An H on metal at an O vacancy holding one H (charge -1; with two electrons trapped on metals) in amorphous InGaO_x (In/Ga = 1/2) was studied in LAK on r²SCAN geometries (remark: such values missed their lab check, which had only other elements; a learned potential made the glass; some sites may ionize in a larger cell; most sites are probably less stable than at charge +1), where its size of the quadrupole coupling C_Q of ²H (mean over 5 sites) equals 0.072 MHz, its size of the quadrupole coupling C_Q of ²H (lowest of 5 sites) equals 0.045 MHz, its size of the quadrupole coupling C_Q of ²H (highest of 5 sites) equals 0.087 MHz and its scatter (1σ) of the size of the quadrupole coupling C_Q of ²H (over 5 sites) equals 0.020 MHz.
the gas-phase dissociative electron attachment e⁻ + TiMeF → TiF⁻ + CH3 was studied in r²SCAN-D4//ωB97X-D3(BJ) (remark: not checked against measurements), where its thermochemical threshold energy at 0 K equals 1.88 eV.
Within r²SCAN+rVV10, the etch step (*NH)2(*O)SiF + H2O(g) → (*NH)(*O)SiF(OH) + *NH2 (H2O breaking the Si-N back bond) on amorphous Si2N2O with 1.7 NH2, 3.4 OH and 3.4 NH per nm² (at the Si that starts bonded to F at 1.59, O at 1.64, N at 1.69 and N at 1.71 Å, whose 1.71 Å bond breaks, 1.18 nm² cell) (remark: its edge-sharing tetrahedra may be unusually reactive; one patch of a glass that a learned potential made; one site of one small amorphous model; the surface is metastable, as it has a lower form) is found to have a zero-point correction to the reaction energy (from the separated reactants to the product) of 0.11 eV.
Within r²SCAN on HSE06 geometries, an O vacancy (V_O) in zircon-type O₄SiZr (charge -1, spin 1/2, about Cs symmetry, nucleus: O with 1 Si at 1.61 Å and 2 Zr at 2.21 to 2.26 Å, 2.26 Å from the atom with the most spin) (remark: the sign means little, as η is near 1) is found to have a quadrupole coupling eQVzz/h of ¹⁷O of 2.53 MHz.
Within PBEsol ΔSCF on r²SCAN+rVV10 geometries, a surface O atom (bonded to Si, and to Si of the adsorbate; 0.9 Å below the adsorbate-free surface's top heavy atom) beside reacted SiH(NMe2)3 (split into C4H13N2Si (on O) and C2H6N (on Si)) on dried a-SiO₂ with strained, exposed Si atoms and 1.4 free OH groups per nm² (0.69 nm⁻² coverage) (remark: its lab check passed, but had no case like this; one small patch, and a learned potential made the glass; the surface is metastable, as it has a lower form; other products may be lower) is found to have a core-level O 1s binding energy (from the vacuum level of the adsorbate-free surface, calibrated to one measured line) of 537.61 eV and a core-level O 1s binding-energy shift (relative to the substrate's own line) of -0.56 eV.
a single H atom inserted into amorphous Ta₅₀N₃₂O₁₈ (in one cell, at the highest saddle of the easiest endless path, with nearby atoms Ta 1.83, Ta 1.84, Ta 1.89, O 2.10 Å away, without zero-point energy) was studied in DFT-r2SCAN (remark: not checked against measurements; for H in metallic glasses such barriers are mostly above the measured ones; a learned potential made the glass), where its activation energy of permeation (per atom, from H2 gas) equals 0.73 eV and its activation energy of diffusion equals 1.25 eV.
Within B2GP-PLYP-D3(BJ)//ωB97X-D3(BJ), the gas-phase dissociative electron attachment e⁻ + BCl2(OtBu) → BCl2⁻ + OtBu (remark: not checked against measurements) is found to have a thermochemical threshold energy at 0 K of 4.61 eV.
Within LDA on r²SCAN+rVV10 geometries, a freestanding HfO₂ membrane with (011) faces and 10 cation layers, derived from the polar oIII polymorph (Pca2_1) (bulk P ∥ c, clean slab) (remark: not checked against measurements; includes the effect of the field from its faces' net charge; it may have no barrier to the lower form; only metastable) is found to have an excess energy per surface area (mean of both faces, relative to the crystal) of 2.087 J/m² and an energy relative to the bulk monoclinic (P21/c) phase of 532.3 meV per cation.
Within ωB97X-D3(BJ), gaseous GeH(NH2) (name: amidohydridogermanium) is found to have a Hirshfeld charge on the Ge atom of 0.20 e, a Hirshfeld charge on the lone H on the central Ge of -0.11 e and a Hirshfeld charge on the amido ligand of -0.08 e.
Substitutional Cr on the B site (Cr_B) in BN (space group F4̄3m, no. 216) (RTA at 300 K, q = +1, S = 2/2, n_def = 1×10²⁰ cm⁻³, without phonon–carrier scattering) was studied in PBEsol (partly with r²SCAN force constants) + T-matrix and Boltzmann transport (remark: the same calculation in r2SCAN missed its lab check on dopants that give free carriers; the defect's scattering is probably a little low; leaves out scattering by the defect's spin or reorientation; from a small supercell, whose images affect the defect strongly), where its phonon frequency (below which 50% of the heat is carried) equals 11 THz and its phonon mean free path (below which 50% of the heat is carried) equals 90 nm.
acidic Al–Sb hydrolysis (cluster: Al(OH)₂(H₂O)-SbH₂, model for: AlSb, etchant: aq. H₃O⁺) (extra explicit H2O: 3, etchant: 1 mol/L, reaction type: hydrolysis) was studied in ωB97M-V/C-PCM//B3LYP-D4 (remark: this method missed its lab check; includes the metal's uptake of water; the metal may hold too few waters), where its Gibbs energy of the reactant complex relative to the separated reactants (25 °C) equals -13.5 kJ/mol, its Gibbs energy of the first transition state relative to the separated reactants (Al-Sb breaks, 25 °C) equals 31.7 kJ/mol, its Gibbs energy of the intermediate relative to the separated reactants (with the bond broken and no new group other than water on the metal, 25 °C) equals 17.2 kJ/mol and its Gibbs energy of the product complex relative to the separated reactants (25 °C) equals -66.2 kJ/mol.
Within rev-vdW-DF2//r²SCAN+rVV10, the reaction [C4H11O3Si]* + Mo(CO)6 → [C4H11O3Si]Mo(CO)5* + CO at a full inhibitor layer of butyltrihydroxysilane (bound by Si(nBu)(OH)3 → SiC4H11O3* + ½ H2; 5.4 per nm²) on bare W(110) (1.48 nm² cell) (remark: not checked against measurements; from a constrained structure, not a true saddle) is found to have a transition-state energy (relative to the separated reactants) of 4.31 eV and an activation barrier (from the adsorbed state) of 4.66 eV.